[DFT (r2SCAN)] Ti5Ru (P4/mmm): energy of formation = -0.23 eV per atom
[r²SCAN+rVV10] CoAsS (Pca21): energy of formation = -0.52 eV per atom
[r²SCANh] ScCrO3 (Pnma): energy of formation = -3.19 eV per atom
[r²SCAN+rVV10] C4O2N10 (P212121): energy of formation = 0.53 eV per atom
[DFT (r2SCAN)] Nb2IrB2 (Pnnm): energy of formation = -0.76 eV per atom
[r²SCAN+rVV10] ordered Ga0.5Al0.5P (R3m): energy of formation = -0.62 eV per atom
[DFT (r2SCAN)] CoIr4 (I4/m): energy of formation = 0.01 eV per atom
[DFT (r2SCAN)] Lu2Ir5B4 (Fmmm): energy of formation = -0.79 eV per atom